Simulation summary

[PET-OMat-S (machine-learned potential)] Mn2Ru2Rh2SiGe (space group P-4m2, #115): E_mix (ref. MnRuRhGe and MnRuRhSi, both F-43m) = 0.635 meV atom⁻¹
[DFT (r2SCAN)] Mn4Ru4Rh4SiGe3 (space group P-43m) (remark: doubtful: it includes the strain energy of another functional's geometry): E_mix (ref. MnRuRhGe and MnRuRhSi, both F-43m) = 0.283 meV atom⁻¹